Simulation summary

O interstitial in low-density amorphous InGaZnO4 (4.75 g/cm³), site forming a peroxide in charge state 0, one O bonded to Zn (1.92 Å) and In (2.20 Å), the other to two In (2.14 and 2.31 Å)
functional: hybrid DFT (HSE06)
remark: a learned potential made the glass; not checked against measurements, and a related check on crystals missed; the RPA puts such levels lower in energy; one site in one model; includes a lasting rearrangement of the glass
transition level below conduction band (0/-2): 0.75 eV